First-principles data

Compound  Symmetry  Case  Method  Remark  Result
PdNi2Si3  No. 99  aluminum dopant on a silicon site (site 1 of 6), 1 in 24  HSE06  -  electronic DOS in a window of about ±0.4 eV centered on the Fermi energy 0.204 states/eV per atom
MgAu2Sn  No. 123  lithium dopant on a gold site, 1 in 16  SCAN  -  electronic DOS in a window of about ±0.4 eV centered on the Fermi energy 0.325 states/eV per atom
In7As5Sb2  Immm  neutral In vacancy (site 2 of 4), 28-atom cell  r2SCAN  -  electronic DOS in a window of about ±0.4 eV centered on the Fermi energy 0.536 states/eV per atom
Ba2ZrTaO6  No. 225  -  v2-sregTM  -  electronic DOS in a window of about ±0.4 eV centered on the Fermi energy 0.202 states/eV per atom
SrRhAuGa2  No. 129  -  PBEsol  -  electronic DOS in a window of about ±0.4 eV centered on the Fermi energy 0.400 states/eV per atom
PdNi2Ge4  No. 166  -  MS1  -  electronic DOS in a window of about ±0.4 eV centered on the Fermi energy 0.342 states/eV per atom
PdAu4Ag5  No. 123  -  r2SCAN  -  electronic DOS in a window of about ±0.4 eV centered on the Fermi energy 0.308 states/eV per atom
USbBi  No. 129  neutral bismuth monovacancy, 24-atom cell  PBEsol  -  electronic DOS in a window of about ±0.4 eV centered on the Fermi energy 2.331 states/eV per atom; net spin magnetisation per cell 0.002 Bohr magnetons; largest atomic spin magnetic moment 1.964 Bohr magnetons
copper germanium sulphide  No. 44  arsenic dopant on a sulfur site (next to 3 Cu and 1 Ge), 1 in 15  PBEsol  -  electronic DOS in a window of about ±0.4 eV centered on the Fermi energy 0.216 states/eV per atom
Ba2CuGa7  Cmm2  Al substituting for Ga (site 2 of 5), 1 in 21  PBEsol  doubtful  electronic DOS in a window of about ±0.4 eV centered on the Fermi energy 0.348 states/eV per atom
Pt5Se7Te3  P1  Sb substituting for Te (site 3 of 3), 1 in 6  r2SCAN+D3(BJ)  -  electronic DOS in a window of about ±0.4 eV centered on the Fermi energy 0.236 states/eV per atom
BaIr2PdGa4  No. 166  -  SG4  doubtful  electronic DOS in a window of about ±0.4 eV centered on the Fermi energy 0.384 states/eV per atom
Ag3Cu2  No. 123  cadmium dopant on a silver site (next to 12 Ag), 1 in 24  PBEsol  -  electronic DOS in a window of about ±0.4 eV centered on the Fermi energy 0.280 states/eV per atom
Sc2CuSi3  Fmmm  Zn substituting for Cu, 1 in 6  r2SCAN-L  -  electronic DOS in a window of about ±0.4 eV centered on the Fermi energy 0.334 states/eV per atom
La2Pd4Ga3Si  C222  neutral Pd vacancy (site 3 of 3), 30-atom cell  BEEF-vdW  -  electronic DOS in a window of about ±0.4 eV centered on the Fermi energy 0.645 states/eV per atom
Ba6Ag5Ga  No. 12  zinc dopant on a silver site (site 3 of 3), 1 in 10  r2SCAN  -  electronic DOS in a window of about ±0.4 eV centered on the Fermi energy 0.763 states/eV per atom
LuAu4  No. 87  -  r2SCAN  -  electronic DOS in a window of about ±0.4 eV centered on the Fermi energy 0.252 states/eV per atom
φ-AgIn2  -  niobium dopant on an indium site, 1 in 16  v2-sregTM  -  electronic DOS in a window of about ±0.4 eV centered on the Fermi energy 0.477 states/eV per atom
Mo9Pt2Ag  No. 10  tungsten dopant on a molybdenum site (site 2 of 4), 1 in 18  HSE06  -  electronic DOS in a window of about ±0.4 eV centered on the Fermi energy 0.594 states/eV per atom
RuRhAlSi  F-43m  neutral Al vacancy, 32-atom cell  PBEsol  -  electronic DOS in a window of about ±0.4 eV centered on the Fermi energy 0.174 states/eV per atom
MgZr2N3  No. 62  cadmium dopant on a magnesium site, 1 in 8  PBEsol  -  electronic DOS in a window of about ±0.4 eV centered on the Fermi energy 0.168 states/eV per atom
Al3N2As  No. 156  -  mBEEF  -  electronic DOS in a window of about ±0.4 eV centered on the Fermi energy 0.085 states/eV per atom
Y6PtTe3S2  No. 12  chlorine dopant on a sulfur site, 1 in 8  PBEsol  -  electronic DOS in a window of about ±0.4 eV centered on the Fermi energy 0.476 states/eV per atom
Yb4As3  I-43d  -  MVS  -  electronic DOS in a window of about ±0.4 eV centered on the Fermi energy 0.601 states/eV per atom
Sc3GaCN  P-3m1  Ge substituting for Ga, 1 in 6  HSE06  -  electronic DOS in a window of about ±0.4 eV centered on the Fermi energy 0.361 states/eV per atom
Ta2NbAg6  No. 166  -  HSE06  -  electronic DOS in a window of about ±0.4 eV centered on the Fermi energy 0.246 states/eV per atom; ΔH_mix relative to NbAg2 (P6/mmm) and TaAg2 (P6/mmm) -0.921 meV/atom
Ti3C2O  No. 12  molybdenum dopant on a titanium site (site 1 of 2), 1 in 18  r2SCAN+SOC  -  electronic DOS in a window of about ±0.4 eV centered on the Fermi energy 0.322 states/eV per atom
Nb4Al2CN  No. 164  -  WC  -  electronic DOS in a window of about ±0.4 eV centered on the Fermi energy 0.374 states/eV per atom
HfNb2WN2  No. 99  sulfur dopant on a nitrogen site (next to 4 Hf, 1 Nb and 1 W), 1 in 8  SG4  -  electronic DOS in a window of about ±0.4 eV centered on the Fermi energy 0.669 states/eV per atom
HfZrTi3N5  No. 107  -  r2SCAN+SOC  -  electronic DOS in a window of about ±0.4 eV centered on the Fermi energy 0.410 states/eV per atom
TiFe4Au  No. 216  neutral titanium monovacancy, 24-atom cell  PBEsol  doubtful  electronic DOS in a window of about ±0.4 eV centered on the Fermi energy 0.989 states/eV per atom; spin polarization around the Fermi energy -18.95 %; net spin magnetisation per cell 29.64 Bohr magnetons; largest atomic spin magnetic moment 1.984 Bohr magnetons
NbWGeSi3  No. 99  neutral silicon-on-niobium antisite defect, 24-atom cell  PBEsol  -  electronic DOS in a window of about ±0.4 eV centered on the Fermi energy 0.324 states/eV per atom